When Sc6GeTe3S2 [No. 12] is calculated with r2SCAN meta-GGA, the ΔH_f is -1.54 eV per atom.
When La4GeN2 [No. 63] is calculated with r2SCAN meta-GGA, the electronic DOS at the Fermi energy is 0.53 per eV per atom.